Calculated properties

According to r2SCAN, LaYAu2 in #123 has a main component V_zz of the EFG tensor at La of -7.86 ×10²¹ V/m², a La-site field-gradient asymmetry parameter of 0.00, a La quadrupolar coupling constant C_Q (absolute value) of 39.1 MHz, a La NQR frequency ν_NQR (highest line) of 8.39 MHz, a main component V_zz of the EFG tensor at Y of 2.61 ×10²¹ V/m² and an Y-site field-gradient asymmetry parameter of 0.00.